DFT results

[ωB97X-D3(BJ)] gas-phase protolysis WHCp2(OH) + H2O → WCp2(OH)2 + H2: new W–O bond length in the first product = 2.04 Å, Mayer bond order of the first product's new tungsten–oxygen bond = 0.95, charge on W in the first product from Hirshfeld population analysis = 0.43 e, bond length d_H-H (new bond in product 2) = 0.76 Å, bond order (Mayer) of the H-H bond created in the second product = 1.00
[ωB97X-D3(BJ)] protolytic elimination of HCl from W(OH)Cl4 + H2O to form W(OH)2Cl3 in the gas phase: new W–O bond length in the first product = 1.85 Å, Mayer bond order of the first product's new tungsten–oxygen bond = 1.24, charge on W in the first product from Hirshfeld population analysis = 0.66 e, new H–Cl bond length in the second product = 1.28 Å, Mayer bond order of the second product's new hydrogen–chlorine bond = 0.99